r2SCAN+rVV10//rev-vdW-DF2 predicts that the surface reaction N(CH₃)₂_ads → CH₃NCH₂_ads + H_ads on Al₃Sc(111), Al/Sc termination (remark: the same calculation in rev-vdW-DF2 missed its lab check) has an activation barrier from the adsorbed reactant of 0.83 eV.

LAK on r2SCAN geometries predicts that an O atom (bonded to 1 In, 1 Ga and 2 Zn; 3.32 Å from the defect) at an O vacancy (charge +2; the missing O was bonded to 1 In, 1 Ga and 1 Zn; nearest metals In at 2.4 Å, Zn at 2.4 Å, Ga at 3.2 Å, Ga at 3.3 Å and In at 3.4 Å) in amorphous 1:3:2 indium-gallium-zinc oxide (remark: such values missed their lab check; a learned potential made the glass; includes a lasting rearrangement of the glass) has a quadrupole coupling C_Q of ¹⁷O of -2.27 MHz.

r2SCAN molecular dynamics predicts that the recoil ejection of SiHF from the surface of Si(100)-(2×1), with one H on each dimer atom, then modified (added HF: 0.8 per nm²) (kick along the outward normal to the group SiHF as a whole, which has 2 Si-Si bonds to the surface and whose Si lies 1.34 Å below the highest atom, 1.18 nm² cell at 0 K, one trajectory after a recoil of 6.135 eV) has a force pulling the SiHF back (at 11.8 fs) of 2.99 eV/Å, a force pulling the SiHF back (at 22.3 fs) of 3.57 eV/Å, a force pulling the SiHF back (at 37.3 fs) of 3.36 eV/Å, a force pulling the SiHF back (at 61.3 fs) of 1.47 eV/Å, a force pulling the SiHF back (at 106.3 fs) of 0.01 eV/Å and a force pulling the SiHF back (at 157.3 fs) of 0.15 eV/Å.

RPBE//rev-vdW-DF2 gives the reaction step from Al(CH₃)₃* and RhCl₃* to Al(CH₃)₃Cl* and RhCl₂* on the Rh(111) facet (remark: this method puts whole depositions too far uphill; a pose with a barely broken bond is lower) a reaction energy (each species adsorbed separately) of 0.54 eV.

PBE0-D3(BJ)/SMD//B3LYP-D4 gives aqueous Si-O scission with HCl as the etching species (Si(OH)₂F-OSi(OH)₃ cluster for SiO₂) (associative mechanism, 3 additional explicit waters, preformed etchant complex at 1 mol/L) (remark: this method missed its lab check) a Gibbs energy of the reactant complex relative to the separated reactants (25 °C) of -6.7 kJ/mol, a Gibbs energy of the intermediate relative to the separated reactants (adduct, 25 °C) of 75.3 kJ/mol, a Gibbs energy of the second transition state relative to the separated reactants (Si-O breaks, 25 °C) of 84.9 kJ/mol and a Gibbs energy of the product complex relative to the separated reactants (25 °C) of 55.7 kJ/mol.

LDA on r2SCAN+rVV10 geometries gives a freestanding ZrO₂ membrane with (001) faces and 8 cation layers, derived from the tetragonal P42/nmc polymorph (top and bottom surfaces each with 2 H₂O added per 26 Å², Miller indices of the 3.6 × 3.6 × 5.2 Å cell) (remark: not checked against measurements; it may have no barrier to the lower form; only metastable) an energy relative to the bulk monoclinic (P21/c) phase and free H2O at 0 K of -0.2 meV per cation.

LAK on r2SCAN geometries predicts that a Zn atom (neighbours O at 1.96, 1.99, 2.01 and 2.04 Å; nearest metal Zn at 2.69 Å; 4.57 Å from the defect) at an O vacancy (charge +1; the missing O was bonded to 1 Ga and 2 Zn; nearest metals Zn at 1.4 Å, Ga at 1.8 Å, Zn at 3.0 Å, Zn at 3.3 Å and Ga at 3.4 Å) in a-GaZnO (Ga:Zn = 1:2) (remark: a learned potential made the glass; this form is never the stable one in HSE06) has a net s spin on the atom (in its PAW sphere) of 0.005 electrons, a net p spin on the atom (in its PAW sphere) of 0.003 electrons and a net d spin on the atom (in its PAW sphere) of 0.000 electrons.

PBEsol on r2SCAN geometries predicts that Sc replacing Hf at the I_2 fault, (0001) plane, in hafnium [P6₃/mmc, #194] (remark: not checked against measurements) has a segregation energy (on the site nearest the fault plane, negative if bound) of 0.108 eV and a segregation energy (on the lowest site near the fault, negative if bound) of 0.037 eV.

HSE06 on r2SCAN geometries predicts that an O atom (bonded to 2 Ga and 1 Zn; 2.91 Å from the defect) at interstitial H (charge -1; as H on metal; nearest metals Ga at 1.6 Å, Ga at 2.6 Å, In at 2.7 Å, Zn at 2.9 Å and Ga at 3.0 Å) in a-InGaZnO₄ (remark: such values missed their lab check; a learned potential made the glass; usually not the lowest form at this charge) has a quadrupole coupling C_Q of ¹⁷O of 5.36 MHz.

DFT-HSE06 predicts that a Mo_B center in h-boron nitride has a highest stable charge of 2 e.

transition-state theory on HSE06-D3(BJ)//r2SCAN+rVV10 gives the reaction O-TaCl4* + BH3 → O-TaHCl3* + BH2Cl (ligand swap with a co-reactant; following O-H* + TaCl5 → O-TaCl4* + HCl; the grafted Ta is bonded to one O and one OH of the surface) on α-cristobalite SiO₂(101) with 4.9 Q3 silanols (single Si-OH) per nm² (1.63 nm² surface cell) (remark: not checked against measurements; the products lie above the transition state; the saddle may be that of another motion) a log10 of the rate of crossing the barrier in s⁻¹ (from the gas at 1 Torr, per free site, 200 °C) of 2.5, a log10 of the rate of crossing the barrier in s⁻¹ (from the gas at 1 Torr, per free site, 300 °C) of 2.8, a log10 of the rate of crossing the barrier in s⁻¹ (from the gas at 1 Torr, per free site, 400 °C) of 3.1, a log10 of the rate constant of crossing the barrier in s⁻¹ (from the adsorbed state, 100 °C) of 1.7, a log10 of the rate constant of crossing the barrier in s⁻¹ (from the adsorbed state, 200 °C) of 4.5 and a log10 of the rate constant of crossing the barrier in s⁻¹ (from the adsorbed state, 300 °C) of 6.4.

CCSD(T)//ωB97X-D3(BJ) predicts that the gas-phase dissociative ionization e⁻ + P(iPr)Cl2 → P(iPr)Cl⁺ + Cl + 2 e⁻ (remark: not checked against measurements) has a thermochemical threshold energy at 0 K of 11.39 eV.